{"compound": "V4O9", "space_group": "Pnma", "system": "+1.5% uniaxial strain along [010], other dimensions held", "method": "PBEsol", "density of states N(E) averaged over approximately EF ± 0.4 eV [states/eV per atom]": 0.319, "spin polarization near the Fermi level [%]": 53.07, "largest local magnetic moment (spin contribution) [Bohr magnetons]": 0.783, "strain energy per atom [meV/atom]": 2.476, "uniaxial stress (+ tensile, − compressive) [GPa]": 4.664}
{"compound": "InAu6O8", "space_group": "Fm-3m", "method": "vdW-DF3-opt1", "density of states N(E) averaged over approximately EF ± 0.4 eV [states/eV per atom]": 0.434}